crystal & case & functional & remark & result & expt. \\
\hline
ZrRuSi on H-terminated diamond(001) & - & r2SCAN with HSE06 band edges & this method failed its lab check & barrier height ΦBn 4.89 eV; barrier height ΦBp 0.41 eV & - \\
VP on Ga2AsSb(001) & - & r2SCAN with HSE06 band edges & this method failed its lab check & barrier height ΦBn 0.23 eV; barrier height ΦBp 0.18 eV & - \\
Ni (111)/monolayer SnO junction & - & r2SCAN+rVV10 with HSE06 band edges & this method failed a lab check: a barrier's change between two contacts, against spectra & barrier height ΦBn 1.676 eV; barrier height ΦBp 2.313 eV & - \\
S in place of Ge at the interface of NiGe(212) on Ge(001) & 1.55×10¹⁴ per cm² & r²SCAN & a nearly equal site gives another shift; the Fermi level reaches a band edge; an idealized interface; this method failed its lab check & n-type Schottky barrier height 0.16 eV; hole barrier height 0.20 eV & - \\
V3Si on Si(110), with segregated Sb & - & r2SCAN with HSE06 band edges & this method failed its lab check & barrier height ΦBn 0.30 eV; barrier height ΦBp 0.82 eV & - \\
R-3m PtCoO2(0001) on Cmce FeSi2(201) & - & r2SCAN+rVV10 with HSE06 band edges & this method failed a lab check: a barrier's change between two metals on one substrate & barrier height ΦBn 1.09 eV; barrier height ΦBp 0.53 eV & - \\
interfacial Co_Ni in NiSi₂(001)/Si(001) & 1.69×10¹⁴ atoms/cm² & r²SCAN & an idealized interface; this method failed its lab check & n-type Schottky barrier height 0.24 eV; hole barrier height 0.54 eV & - \\
film of MoAl₅ on 6H-SiC (0001) & - & r2SCAN with HSE06 band edges & this method failed its lab check & barrier height ΦBn 1.23 eV; barrier height ΦBp 1.68 eV & - \\
film of ErAs on SiGe (001) & - & r2SCAN with HSE06 band edges & this method failed its lab check; 4f levels left out & barrier height ΦBn 0.30 eV; barrier height ΦBp 0.73 eV & - \\
Au(001) on Ta2O5(110) (B-type pentoxide structure) & - & r2SCAN+rVV10 with HSE06 band edges & - & barrier height ΦBn 2.62 eV & Au on Ta2O5: Schottky barrier for electrons = 1.6 eV (film, top electrode) \\
film of RhSn on CdZnTe₂ (110) & - & r2SCAN with HSE06 band edges & this method failed its lab check & barrier height ΦBn 0.70 eV; barrier height ΦBp 0.78 eV & - \\
Im-3m Mo(111) on R-3m YOF(0001) & - & r2SCAN+rVV10 with HSE06 band edges & this method failed a lab check: a barrier's change between two metals on one substrate & barrier height ΦBn 2.07 eV; barrier height ΦBp 4.59 eV & - \\